Calculated properties

Compound  Space group  Method  Debye temperature Θ$_{D}$ from the average sound velocity [K]
AuNi$_{2}$Pd$_{3}$  Cmmm  EAM (force field)  266.9